Simulation summary

Calculations on La3Mg7Sn4 (C2/m) with r2SCAN yield a crystal density of 4.81 g/cm3, an energy relative to the most stable decomposition products of 11 meV per atom, a cohesive energy E_c of 3.14 eV atom⁻¹ and a DOS at E_F of 0.29 per eV per atom.